Computed values

[r²SCAN+D4] C₅H₅ClIN in No. 11, uniaxial ε_[001] = -2.25%, ε⊥ = 0 (remark: doubtful): electron effective mass = 2.65 m_0
[PET-OMAD-S (machine-learned potential)] Cd₂HgMg₂S₄Se in No. 5, C2-type order, 61% pairs of dissimilar atoms: maximum phonon frequency at Γ (simulation cell) = 290.4 cm-1, total-energy difference E − E(ordered Imm2) = 4.047 meV atom⁻¹
[AM05] HKNaP in No. 156, +3% strain applied along the [112̄0] axis: hole effective mass (harmonic mean over directions) = 1.147 m_0, strain energy Es = 2.383 meV atom⁻¹, uniaxial stress σ (positive in tension) = 1.037 GPa
[PBEsol] Al₃CoTi₄ in No. 8: formation enthalpy = -0.26 eV/atom
[PBEsol+DMFT] vanadium monocarbide in No. 194, initial structure: wurtzite: long-time d-shell moment in the paramagnet (maximum over sites) = 0.125 μB, largest instantaneous d-electron local moment = 1.720 μB, m*/m_band = 1.185
[r²SCAN+rVV10] AuInNi₄ in No. 65: formation enthalpy = 0.02 eV/atom
[PBE0] Cd2Zn3S3Se2 in R3m, +2.4% uniaxial strain along [0001]: theoretical band gap = 2.82 eV
[LDA] MnS₂Zn in No. 156, alternating spin-up and spin-down (0001) planes: maximum atom-resolved spin moment = 4.126 μB
[HSEsol] AlAs₄BGa₄Sb₂ in No. 8: theoretical band gap = 1.07 eV
[r²SCAN+D3(BJ)] Hf2SnS5Te in P3m1, +1.5% biaxial strain in the (0001) plane: atomic volume = 24.3 Å3/atom
[PET-OMAD-S (machine-learned potential)] Pd₂YZn₃ in No. 191: elastic constant C44 = 49.49 GPa, polycrystalline Poisson's ratio ν (Hill average) = 0.313, polycrystalline longitudinal sound velocity = 4.675 km s⁻¹, vt (polycrystal) = 2.439 km s⁻¹, elastic-constant Debye temperature TD = 319.1 K
[LDA+U] Ru₂Si₂U in No. 139 (remark: not the ground state): density of states within about 0.2 eV of the Fermi energy = 1.441 states/eV per atom, DOS spin polarization near EF = 49.82 %, maximum atom-resolved spin moment = 1.224 μB; vs expt.: ordered moment = 0.03 μB (CeCu2Si2 type, for U)